{"compound": "anatase (TiO2)", "system": "pair made of N substituting for O and N substituting for O, charge -1, spin 1/2, about C1 symmetry, nucleus: Ti with 5 O at 1.92 to 2.00 Å and 1 N at 1.97 Å, 1.97 Å from the atom with the most spin", "method": "DD-PBE0 on HSE06 geometries", "remark": "this charge is never the stable one; the sign means little, as η is near 1", "⁴⁷Ti quadrupolar coupling constant [MHz]": -14.2}